{"formula": "CrNbS2Se2", "sg": "P3m1", "xc": "rev-vdW-DF2", "density [g/cm³]": 5.380, "mean distance to the nearest neighbour [Å]": 2.435, "lattice constant a [Å]": 3.262, "lattice constant c [Å]": 12.29, "mean distance from the Nb site to its 6 nearest neighbours [Å]": 2.517}
{"formula": "In2Sb2AlP5", "sg": "Cm", "xc": "DFT-PBEsol", "density [g/cm³]": 4.401, "mean distance to the nearest neighbour [Å]": 2.522, "lattice constant a [Å]": 7.583, "lattice constant b [Å]": 4.490, "lattice constant c [Å]": 14.71, "β of the conventional cell [°]": 99.20}